monoclinic AuRu3Ir4Ca4 (space group P2/m) by PBEsol (remark: doubtful: the cell and its end members may not have kept one structure) => mixing enthalpy with respect to Imma CaIrAu and Imma CaIrRu -14.09 meV per atom
2H-CuYO2 (space group P63/mmc), point defect Si_Cu, 12.5% Si by r2SCAN+D3(BJ) => total magnetization of the cell 1 μB, maximum local spin moment 0.086 μB
monoclinic AuI (gold(I) iodide) (space group C2/m), 2D sheet, 4 layers by MS0 => calculated minimum vertical band gap 1.423 eV
orthorhombic Ba5SbP2 (space group Fmmm) by r2SCAN => unit-cell parameter a 12.57 angstrom, lattice parameter b 12.58 angstrom, unit-cell edge length c 15.40 angstrom
Tl2TiCl2Br4 (space group C2/m), (110) surface, 11.5 Å film by HSE06 => electron affinity 4.56 eV
monoclinic NbVO4(0 0 1) slab (space group C2/m), 6.2 Å film by PBEsol+SOC => WF 3.97 eV
CuSbTe (space group Pnma), (110) surface, 8.2 Å film by HSEsol (remark: doubtful: it includes the strain energy of another functional's geometry) => surface formation energy 0.52 J/m^2
Ca3Y3P3Te2S (space group Cm) by PBEsol (remark: doubtful) => CBM effective mass 0.29 m_0
tetragonal MnTl2NaCl6 (space group I4/m), neutral point defect Tl_i, 30-atom cell, from the pure elements by HSE06 (remark: doubtful: it includes the strain energy of another functional's geometry) => defect formation energy -0.43 eV
rhombohedral Rh4VMg3(10-10) slab (space group R-3m), 5.0 Å film by HSE06 => WF 3.87 eV
tetragonal SnCo2Mg (space group P4/mmm), point defect Sb_Sn, 1 in 8 by vdW-DF3-opt1 => DOS within ~0.4 eV of EF 0.674 states/eV per atom
rhombohedral Al7CuPt4 (space group R3m), neutral point defect Va_Pt (site 3 of 4), 48-atom cell, from the pure elements by SevenNet-0 (machine-learned potential) => defect formation energy 2.89 eV